GGA-PBEsol predicts that Zr₄HfTaMo₂C₈ in C2/m, #12 (+2% (001) biaxial strain, out-of-plane dimension fixed) has a density of states within about 0.4 eV of the Fermi level of 0.354 states/eV per atom, an energy relative to the unstrained cell of 18.38 meV/atom and a mean in-plane stress, positive in tension of 12.26 GPa.
r2SCAN meta-GGA gives TiRuSi in Pnma (-4.5% biaxial strain in the (001) plane) a density of states within about 0.4 eV of the Fermi level of 0.438 states/eV per atom, an energy relative to the unstrained cell of 37.68 meV/atom and a mean in-plane stress, positive in tension of -11.04 GPa.
WC predicts that MoPd₂ in I4/mmm, #139 has a density of states within about 0.4 eV of the Fermi level of 0.752 states/eV per atom.
r2SCAN+rVV10 gives In₂B₄PSb₅ in P3m1, #156 a density of states within about 0.4 eV of the Fermi level of 0.311 states/eV per atom.
OFR2 gives Zr3Ti3C2N4 in Pmm2 (+2.4% uniaxial strain along [010], other dimensions held) a density of states within about 0.4 eV of the Fermi level of 0.356 states/eV per atom.
optPBE-vdW predicts that CuNiO₂ in Pmmm, #47 has a density of states within about 0.4 eV of the Fermi level of 0.552 states/eV per atom.
DFT-LDA predicts that TiVSn2S8 in P-3m1 (-2.4% biaxial strain in the (0001) plane) has a density of states within about 0.4 eV of the Fermi level of 0.304 states/eV per atom, a spin polarisation near the Fermi level of 48.29 % and a largest spin moment on one atom of 1.032 μB.
r2SCAN meta-GGA gives RhSn₄ in P3₁21, #152 (under biaxial strain of +2% in the (112̄0) plane) a density of states within about 0.4 eV of the Fermi level of 0.303 states/eV per atom, an energy relative to the unstrained cell of 8.096 meV/atom and a mean in-plane stress, positive in tension of 2.701 GPa.